Simulation summary

A Ga-on-Hg substitution (4-fold site) in mercury sulfide (space group Pmn21) (1 in 12) was studied in rev-vdW-DF2 (remark: doubtful: a label or description may not fit the structure that was computed), where its lattice constant a equals 11.43 Å, its lattice constant b equals 3.963 Å and its lattice constant c equals 6.221 Å.

In3Sn (space group I4/mmm) was studied in r2SCAN, where its lattice constant a equals 4.734 Å and its lattice constant c equals 9.506 Å.

Within r2SCAN, a Pt-on-Rh substitution in half-Heusler ScRhTe (1 in 8) is found to have a lattice constant a of 6.303 Å, a mean distance from the doped site to its 8 nearest neighbours of 2.772 Å and a change in volume per atom of 1.297 %.

Re2SSe2Te (space group P-1) was studied in r²SCAN+D3(BJ), where its lattice constant a equals 6.644 Å, its lattice constant b equals 6.722 Å and its lattice constant c equals 6.806 Å.

Within r²SCAN+D3(BJ), a Te-on-Se substitution (site 8 of 8) in TaW2MoSe8 (space group Cm) (12.5% Te) is found to have a lattice constant a of 26.90 Å, a lattice constant b of 3.370 Å, a lattice constant c of 5.836 Å, a mean distance from the doped site to its 3 nearest neighbours of 2.732 Å and a change in volume per atom of 3.241 %.

Within r2SCAN, CaZrV2O8 (space group I-4m2) is found to have a lattice constant a of 7.011 Å and a lattice constant c of 6.143 Å.

Mg4Zn3O7 (space group R3m) was studied in r2SCAN, where its lattice constant a equals 2.993 Å and its lattice constant c equals 51.26 Å.

A film, in (100) orientation, of Pd8SbTe2 (about 7 Å thick (on the ordered crystal's own axes)) was studied in PBEsol, where its lattice constant a equals 4.102 Å, its lattice constant b equals 6.255 Å, its mean distance to the nearest neighbour equals 2.682 Å and its height between the outermost atoms equals 5.742 Å.